Computed values

According to r2SCAN+U+rVV10, Tl$_{2}$GaTiBr$_{6}$ [P$\bar{1}$] has a m$_{h}$* at 7° from [101] of 3.8 m_0, a m$_{h}$* at 9° from [10$\bar{1}$] of 12 m_0 and a hole effective mass at 2° from the normal to the ac plane of 29 m_0.

At the r2SCAN level, rhombohedral NaN$_{3}$ shows an effective mass of conduction electrons within the a–b plane of 1.8 m_0 and an electron effective mass along c of 1.2 m_0.